First-principles data

r2SCAN+rVV10 predicts that PCl3 adsorbed on amorphous SiO₂ with 4.1 OH/nm² (cell footprint 1.45 nm²) (remark: one patch of a glass that a learned potential made; the slab has a lower form) has a Δμ_z of the cell on adsorption, with z along the outward normal and positive meaning positive end outward of 0.04 e Å, a vibrational zero-point term in the adsorption energy of 0.01 eV and an adsorption entropy from harmonic vibrational frequencies at 250 °C and 1 bar of -150 J/(mol K). r2SCAN meta-GGA predicts that an O atom (bonded to 1 Ga and 2 Zn; 2.87 Å from the defect) at interstitial H (charge -1; as H on metal; nearest metals Zn at 1.6 Å, Zn at 1.8 Å, Zn at 3.3 Å, Ga at 3.4 Å and Ga at 3.7 Å) in a-InGaZnO₄ (low density, 5.24 g/cc) (remark: such values missed their lab check; a learned potential made the glass; usually not the lowest form at this charge) has a ¹⁷O quadrupole coupling constant (C_Q) of 4.50 MHz and an EFG asymmetry parameter η of 0.24. rev-vdW-DF2//r2SCAN+rVV10 gives the reaction [C5H7O2]* + Hf(NMe2)4 → NMe2* + [C5H7O2]Hf(NMe2)3* (Hf(NMe2)4 = tetrakis(dimethylamido)hafnium) at a full inhibitor layer of acetylacetone (enol) (bound by Hacac + OH* → C5H7O2* + H2O; 3.3 per nm²), less one molecule per cell, on amorphous HfO₂ with 6.7 OH/nm² (cell footprint 1.19 nm²) (remark: not checked against measurements; one patch of a glass that a learned potential made; other bonds change too) a ΔE, separated reactants → adsorbed products of 0.05 eV.